Computed values

## SiC: 4H-SiC with 3 H added and 1 Si removed, in charge state +1, structure 57dfe8
Our DFT code (PBEsol) results
total energy change from the initial state: -2.36 eV

## RbPd2P2 (P4/mmm), (001) surface, another cut
r²SCAN results
surface energy: 0.48 J m-2

## Al2S4Zn (Pmm2)
r²SCAN results
theoretical band gap: 2.48 eV
lab value: Al2S4Zn (layered hexagonal): band gap 4.36 eV

## Th3Ni2B2C3 (I4/mmm)
r²SCAN results
atomic volume: 14.4 Å3/atom

## F–Si(O)–O–Si(CH2)–CH3 dimers at +1% strain
VASP (PBE, half hole) results
ΔBE(Si 2p, right atom): 1.02 eV

## (130)-oriented CCr3Ge surface (Cmcm)
learned potential, on a structure that it relaxed and DFT didn't results
E_ads(C) from an ML potential on its own relaxed geometry without DFT relaxation: 1.55 eV

## Be3Ru2Th (P6/mmm)
r²SCAN results
largest atom-resolved magnetic moment: 0.16 μB
saturation magnetisation μ_0M_s: 0.06 T
magnitude of the spin polarization at the Fermi level: 8 %

## NbN on 1.4 nm HfO2 and 1 nm SiO2, oxygen plane with 3 N, contact plane with 4 Hf, second plane with 1 B
Our DFT code (PBE) results
threshold voltage (Vt): -0.432 V
number of channel carriers per unit area: 15.6 10¹²/cm²
effective work function φ_eff: 3.78 eV
separation work: 7.64 J m-2

## ordered Ba0.5Sr0.5Si (Pmmn)
GGA-PBE results
volumetric mass density: 3.94 g cm⁻³
signed distance to the hull of all other phases (positive above): 0 meV atom⁻¹
E_coh: 3.61 eV/atom
DOS at E_F: 0.32 per eV per atom

## CsRh2TlPb5 (Cmmm)
GGA-PBE results
volumetric mass density: 9.31 g cm⁻³
signed distance to the hull of all other phases (positive above): 41 meV atom⁻¹
E_coh: 3.29 eV/atom
DOS at E_F: 0.53 per eV per atom

## Na3NO4 (R3c), start: r²SCAN
GW (G0W0@r2SCAN) results
theoretical band gap: 7.61 eV

## CdCl4Tl2 (P21/m)
r2SCAN+rVV10 results
volumetric mass density: 5.25 g cm⁻³
signed distance to the hull of all other phases (positive above): 76 meV atom⁻¹
E_coh: 2.87 eV/atom